Calculations on orthorhombic PtGeS in No. 29 with DFT-r2SCAN yield a volume of 17.1 Å³ per atom.
Calculations on orthorhombic Mg2La2BiSbO in No. 63 with DFT-PBEsol yield a volume of 23.4 Å³ per atom.
Calculations on orthorhombic LaZn2GeN in No. 63 with PET-OMAD-S (machine-learned potential) yield a volume of 16.5 Å³ per atom.
With DFT-r2SCAN, we obtain for Sc2CF2 MXene in No. 164 a volume of 12.6 Å³ per atom.